DFT results

We ran DFT-r2SCAN on RhCu3Be4 (P4/mmm, #123) and found that its net spin moment is 0.00 μB/atom.